brannerite-type V₂ZnO₆, (100)-oriented surface, outermost layer half a plane of Zn, subsurface O / r2SCAN / E_surf 0.67 J/m2